First-principles data

Q: What does DD-PBE0 on HSE06 geometries give for the (Sc(Hf)–Y(Hf)) defect complex in ordered Hf0.5Zr0.5O2 (space group Pc, no. 7) (polar orthorhombic phase, Hf and Zr in alternate (001) planes, charge -1, spin 1/2, about C1 symmetry, nucleus: Sc with 7 O at 2.05 to 2.32 Å, part of the defect, 2.05 Å from the atom with the most spin) (remark: transition-metal guests' couplings missed their lab check; this charge is never the stable one)?
A: The isotropic ⁴⁵Sc hyperfine coupling constant A_iso is -18.0 MHz and the anisotropic hyperfine constant b of ⁴⁵Sc (A∥ = a + 2b) is 0.55 MHz.

Task: estimate the PBEsol on HSE06 geometries result for the (Na(Sr)–Sc(Ti)) defect complex in antiferrodistortive SrTiO3 (charge -1, spin 1/2, about C1 symmetry, nucleus: Sc with 6 O at 2.03 to 2.09 Å, part of the defect, 4.32 Å from the atom with the most spin) (remark: transition-metal guests' couplings missed their lab check; this charge is never the stable one; some of the distortion may be the host's own).
Answer: isotropic ⁴⁵Sc hyperfine coupling constant A_iso 1.34 MHz and anisotropic hyperfine constant b of ⁴⁵Sc (A∥ = a + 2b) 1.07 MHz

Task: estimate the PBEsol on HSE06 geometries result for the (Sc(Hf)–Ta(Hf)) defect complex in monoclinic HfO2 (space group P2_1/c, no. 14) (charge -1, spin 1/2, about C1 symmetry, nucleus: Sc with 7 O at 2.06 to 2.34 Å, part of the defect, 3.25 Å from the atom with the most spin) (remark: transition-metal guests' couplings missed their lab check).
Answer: isotropic ⁴⁵Sc hyperfine coupling constant A_iso 2.34 MHz and anisotropic hyperfine constant b of ⁴⁵Sc (A∥ = a + 2b) 0.38 MHz

Task: estimate the r2SCAN on HSE06 geometries result for the (Ca(Al)–Sc(Al)) defect complex in wurtzite AlN (space group P6_3mc, no. 186) (charge 0, spin 1/2, about C1 symmetry, nucleus: Sc with 5 N at 2.01 to 2.88 Å, part of the defect, 4.0 Å from the atom with the most spin) (remark: transition-metal guests' couplings missed their lab check).
Answer: isotropic ⁴⁵Sc hyperfine coupling constant A_iso -0.44 MHz and anisotropic hyperfine constant b of ⁴⁵Sc (A∥ = a + 2b) 0.26 MHz

Task: estimate the HSE result for Sc on Zr's site next to Ta on Zr's site in monoclinic ZrO2 (space group P21/c) (charge -1, spin 1/2, about C1 symmetry, nucleus: Sc with 7 O at 2.07 to 2.36 Å, part of the defect, 3.27 Å from the atom with the most spin) (remark: transition-metal guests' couplings missed their lab check).
Answer: isotropic ⁴⁵Sc hyperfine coupling constant A_iso 4.62 MHz and anisotropic hyperfine constant b of ⁴⁵Sc (A∥ = a + 2b) 0.60 MHz